Calculated properties

* Co5Pt3Ni6 in P3m1, Zn substituting for Ni (site 1 of 6), 16.7% Zn: DFT-HSE06 (remark: doubtful: the cell isn't fully relaxed) average DOS within approximately ±0.4 eV of the Fermi level 0.408 states/eV per atom, degree of spin polarisation around EF -35.81 %, total magnetization of the cell 15.2 μ_B, highest spin moment of any atom 2.293 μ_B
* Ta-Nb-Mo compound Ta₃NbMo₄ in P4/mmm, point defect Ti_{Ta} (site 3 of 3), 1 in every 12 substituted: GAM average DOS within approximately ±0.4 eV of the Fermi level 0.918 states/eV per atom
* Pd-Sn compound Pd₅Sn₂ in C2/c, point defect In_{Sn}, 1 in every 8 substituted: DFT-r2SCAN average DOS within approximately ±0.4 eV of the Fermi level 0.359 states/eV per atom
* Fe₅B₂Si in I4/mcm: OFR2 average DOS within approximately ±0.4 eV of the Fermi level 0.726 states/eV per atom, degree of spin polarisation around EF -38.17 %, highest spin moment of any atom 2.292 μ_B
* PtTeS₄ in P1̄: optB88-vdW average DOS within approximately ±0.4 eV of the Fermi level 0.245 states/eV per atom
* Sc-Ir-Ga compound Sc₃Ir₂Ga₃ in P31m, point defect Hf_{Sc}, 1 in every 9 substituted: r²SCAN+SOC average DOS within approximately ±0.4 eV of the Fermi level 0.549 states/eV per atom
* GeSi₇C₂ in R3m, point defect V_{Si}⁰ (site 2 of 7), 30 atoms per supercell: DFT-r2SCAN average DOS within approximately ±0.4 eV of the Fermi level 0.165 states/eV per atom
* Fe-Pt-Cu compound Fe₃Pt₄Cu in P4/mmm: DFT-PBEsol average DOS within approximately ±0.4 eV of the Fermi level 0.774 states/eV per atom, degree of spin polarisation around EF -19.23 %, highest spin moment of any atom 2.889 μ_B
* Fe8Co5Ni3 in P4mm, Ru substituting for Fe (site 8 of 8), 12.5% Ru: DFT-PBEsol average DOS within approximately ±0.4 eV of the Fermi level 1.143 states/eV per atom, degree of spin polarisation around EF -53.95 %, total magnetization of the cell 28.83 μ_B, highest spin moment of any atom 2.750 μ_B
* Ru-Pd-Ga-Pb compound Ru₁₀Pd₂Ga₁₁Pb in P1: r²SCAN+SOC average DOS within approximately ±0.4 eV of the Fermi level 0.485 states/eV per atom
* Ti5Al11 in Pmm2, Zn substituting for Al (site 2 of 11), 9.09% Zn: DFT (LDA) average DOS within approximately ±0.4 eV of the Fermi level 0.777 states/eV per atom
* potassium tantalum tin oxide K₂TaSnO₆ in Fm3̄m, point defect Snᵢ⁰, 30 atoms per supercell: HISS average DOS within approximately ±0.4 eV of the Fermi level 0.087 states/eV per atom
* Sc-Co-Au compound ScCo₄Au in F4̄3m: DFT-PBEsol average DOS within approximately ±0.4 eV of the Fermi level 1.235 states/eV per atom, degree of spin polarisation around EF -71.43 %, highest spin moment of any atom 1.472 μ_B
* Hf3TaN4 in Pmm2, neutral C interstitial, 32-atom cell: DFT-HSE06 average DOS within approximately ±0.4 eV of the Fermi level 0.224 states/eV per atom
* strontium iridium boride SrIr₂B₂ in Fddd: DFT-PBEsol average DOS within approximately ±0.4 eV of the Fermi level 0.192 states/eV per atom
* La-Sn-Bi compound La₆SnBi in P4/mmm: DFT-r2SCAN average DOS within approximately ±0.4 eV of the Fermi level 1.186 states/eV per atom